DFT results

| formula | symmetry | case | theory | result |
|---|---|---|---|---|
| Hf2TiSi2 | P4/mbm, No. 127 | neutral Ti on the Hf site, 30 atoms per supercell | PBEsol | density of states within about 0.4 eV of the Fermi level 0.792 states/eV per atom |
| Ta5Nb2C7 | R-3m, No. 166 | vanadium on the Ta site (site 2 of 3), 20% V doping | LDA | density of states within about 0.4 eV of the Fermi level 0.369 states/eV per atom |
| Ba2Sn2Sb3 | P-1, No. 2 | - | optB88-vdW | density of states within about 0.4 eV of the Fermi level 0.352 states/eV per atom |
| AgCuTl2Cl6 | I4/mmm | neutral Tl-on-Cl antisite (site 2 of 2), 30-atom cell | PBEsol | density of states within about 0.4 eV of the Fermi level 0.244 states/eV per atom |
| Ti2WCo3Ge3 | Amm2, No. 38 | - | optB88-vdW | density of states within about 0.4 eV of the Fermi level 0.845 states/eV per atom; spin polarisation near the Fermi level -2.78 %; largest spin moment on one atom 0.320 μB |
| V2FeS4 | C2/m, No. 12 | - | TM | density of states within about 0.4 eV of the Fermi level 0.734 states/eV per atom; spin polarisation near the Fermi level -10.30 %; largest spin moment on one atom 2.641 μB |
| Ta7Mo | C2/m, No. 12 | Hf on the Ta site (next to 8 Ta), substitution level 1/28 | r2SCAN | density of states within about 0.4 eV of the Fermi level 1.158 states/eV per atom |
| W2Ir9Pt | P4/mmm, No. 123 | - | r2SCAN+SOC | density of states within about 0.4 eV of the Fermi level 0.626 states/eV per atom |
| Ta12MoW5 | P-1, No. 2 | long dopant–dopant distance | HSE03 | density of states within about 0.4 eV of the Fermi level 0.846 states/eV per atom |
| Ag5Sn | R32, No. 155 | Pb on the Sn site, 25% Pb doping | MVS | density of states within about 0.4 eV of the Fermi level 0.272 states/eV per atom |
| V6RhGa | Pm-3, No. 200 | Ag on the Rh site, substitution level 1/4 | HSEsol | density of states within about 0.4 eV of the Fermi level 0.742 states/eV per atom |
| Sc6Al2N | Fm-3m | - | r2SCAN+rVV10 | density of states within about 0.4 eV of the Fermi level 0.821 states/eV per atom |